Zr4Zn2S in C2/m, (100) surface, 8.9 Å film by DFT-LDA → D(E) averaged from about 0.2 eV below to about 0.2 eV above E<sub>F</sub> 1.127 states/eV per atom
Au3 Bi2 In2 in C2/m, #12 by HSE12s → D(E) averaged from about 0.2 eV below to about 0.2 eV above E<sub>F</sub> 0.356 states/eV per atom
rhombohedral V<sub>2</sub>O<sub>3</sub>(11-20) surface, film thickness 9.5 Å by DFT (r2SCAN) → D(E) averaged from about 0.2 eV below to about 0.2 eV above E<sub>F</sub> 0.354 states/eV per atom, spin polarisation near the Fermi level 100 %, maximum site-projected spin moment 1.839 μ_B
WRh2Cu, (100) film, about 8 Å thick ({110} on the underlying tetragonal axes), with Ni for the outermost Cu by DFT (r2SCAN) → D(E) averaged from about 0.2 eV below to about 0.2 eV above E<sub>F</sub> 1.042 states/eV per atom
Pt1 Ru1(11-20) surface in P-6m2, #187, film thickness 8.2 Å by DFT-LDA → D(E) averaged from about 0.2 eV below to about 0.2 eV above E<sub>F</sub> 1.460 states/eV per atom
B2 U1 in P6/mmm, #191 by HISS → D(E) averaged from about 0.2 eV below to about 0.2 eV above E<sub>F</sub> 0.387 states/eV per atom, average Fermi velocity 5.171 10⁵ m/s
Sn1 Ti5(100) surface in Cmmm, #65, film thickness 6.0 Å by SOGGA → D(E) averaged from about 0.2 eV below to about 0.2 eV above E<sub>F</sub> 1.503 states/eV per atom
Cu2 Hg1 Se1 Si1 Te3 in Cm, #8 by DFT-LDA → D(E) averaged from about 0.2 eV below to about 0.2 eV above E<sub>F</sub> 0.035 states/eV per atom
Au1 Bi2 In6(110) surface in P2/m, #10, film thickness 7.6 Å by DFT (r2SCAN) → D(E) averaged from about 0.2 eV below to about 0.2 eV above E<sub>F</sub> 0.342 states/eV per atom
Ge2 La1 Pt1 Rh1, (100) film, around 8 Å in thickness, indices relative to the ordered structure's axes, outermost Pt exchanged for Ni by DFT (PBEsol) → D(E) averaged from about 0.2 eV below to about 0.2 eV above E<sub>F</sub> 0.695 states/eV per atom
C3 La2 Mo1 W1(010) surface in Cm, #8, film thickness 3.4 Å by hybrid DFT (HSE06) → D(E) averaged from about 0.2 eV below to about 0.2 eV above E<sub>F</sub> 0.467 states/eV per atom
Mg4 Rh5 Zn1(110) surface in P4/mmm, #123, film thickness 6.5 Å by r2SCAN+SOC (remark: doubtful) → D(E) averaged from about 0.2 eV below to about 0.2 eV above E<sub>F</sub> 0.881 states/eV per atom
Ni3 Ru4, (100) film, thickness ≈ 8 Å, indexed as {221} in the underlying cubic cell, Fe substituted for the outermost Ru by DFT-LDA → D(E) averaged from about 0.2 eV below to about 0.2 eV above E<sub>F</sub> 1.312 states/eV per atom, spin polarisation near the Fermi level -10.07 %, maximum site-projected spin moment 2.794 μ_B
Cu1 Nb2, (101) film, approximately 8 Å thick by MGGAC → D(E) averaged from about 0.2 eV below to about 0.2 eV above E<sub>F</sub> 1.185 states/eV per atom
Sn1 Zr2, (100) film, thickness ~8 Å, Pb replacing the outermost Sn atoms by hybrid DFT (HSE06) → D(E) averaged from about 0.2 eV below to about 0.2 eV above E<sub>F</sub> 0.973 states/eV per atom
Ga3 Nb4 V1(101) surface in I4/mcm, #140, film thickness 6.7 Å by BEEF-vdW → D(E) averaged from about 0.2 eV below to about 0.2 eV above E<sub>F</sub> 0.869 states/eV per atom
CaY2O2 in I4/mmm, (100) surface, 5.8 Å film by DFT-LDA (remark: doubtful) → D(E) averaged from about 0.2 eV below to about 0.2 eV above E<sub>F</sub> 0.589 states/eV per atom
Al4 Cu5(110) surface in I4/mmm, #139, film thickness 16.7 Å by hybrid DFT (HSE06) → D(E) averaged from about 0.2 eV below to about 0.2 eV above E<sub>F</sub> 0.281 states/eV per atom
Ir1 Ti3(010) surface in Immm, #71, film thickness 8.8 Å by r2SCAN+SOC → D(E) averaged from about 0.2 eV below to about 0.2 eV above E<sub>F</sub> 1.209 states/eV per atom
Pd2 Si1(100) surface in P4/nmm, #129, film thickness 3.7 Å by TM → D(E) averaged from about 0.2 eV below to about 0.2 eV above E<sub>F</sub> 0.365 states/eV per atom
Al6 Cu3 Sr2(10-10) surface in P-62m, #189, film thickness 13.4 Å by r2SCAN+D3(BJ)-ATM → D(E) averaged from about 0.2 eV below to about 0.2 eV above E<sub>F</sub> 0.335 states/eV per atom
Ge4 Hf1 Sc1(010) surface in Amm2, #38, film thickness 7.6 Å by r2SCAN+SOC → D(E) averaged from about 0.2 eV below to about 0.2 eV above E<sub>F</sub> 0.626 states/eV per atom
Au1 Pd4 Sn1(100) surface in C2/m, #12, film thickness 12.5 Å by r2SCAN+SOC → D(E) averaged from about 0.2 eV below to about 0.2 eV above E<sub>F</sub> 0.419 states/eV per atom
Hg2 Yb1(11-20) surface in P6/mmm, #191, film thickness 9.7 Å by DFT (r2SCAN) (remark: doubtful) → D(E) averaged from about 0.2 eV below to about 0.2 eV above E<sub>F</sub> 1.301 states/eV per atom
Co1 Mo1 Ru4(11-20) surface in P-6m2, #187, film thickness 5.4 Å by r2SCAN+rVV10 → D(E) averaged from about 0.2 eV below to about 0.2 eV above E<sub>F</sub> 1.121 states/eV per atom, spin polarisation near the Fermi level 5.18 %, maximum site-projected spin moment 2.166 μ_B
Al3 Co2 Pd1 Zr3(10-10) surface in P-62m, #189, film thickness 18.0 Å by DFT (PBEsol) → D(E) averaged from about 0.2 eV below to about 0.2 eV above E<sub>F</sub> 0.721 states/eV per atom
Co5 Mo1 Ti6(010) surface in Cmmm, #65, film thickness 12.5 Å by SG4 → D(E) averaged from about 0.2 eV below to about 0.2 eV above E<sub>F</sub> 0.782 states/eV per atom
Sc4Ir2Rh in R-3m, (0001) surface, 21.9 Å film by optB88-vdW → D(E) averaged from about 0.2 eV below to about 0.2 eV above E<sub>F</sub> 0.521 states/eV per atom
As1 Te1 U1(100) surface in P4/nmm, #129, film thickness 10.2 Å by DFT-LDA → D(E) averaged from about 0.2 eV below to about 0.2 eV above E<sub>F</sub> 2.612 states/eV per atom, spin polarisation near the Fermi level 92.26 %, maximum site-projected spin moment 1.724 μ_B
Co1 Cu4 Ni1 in P3m1, #156 by AM05 → D(E) averaged from about 0.2 eV below to about 0.2 eV above E<sub>F</sub> 0.718 states/eV per atom, spin polarisation near the Fermi level -53.89 %, maximum site-projected spin moment 1.557 μ_B
Sb2 Ti1 Zr1(100) surface in P2<sub>1</sub>, #4, film thickness 11.0 Å by MS-PBEl → D(E) averaged from about 0.2 eV below to about 0.2 eV above E<sub>F</sub> 0.608 states/eV per atom
S1 Sb2 Sc3(10-10) surface in P-3m1, #164, film thickness 13.6 Å by r2SCAN+SOC → D(E) averaged from about 0.2 eV below to about 0.2 eV above E<sub>F</sub> 0.422 states/eV per atom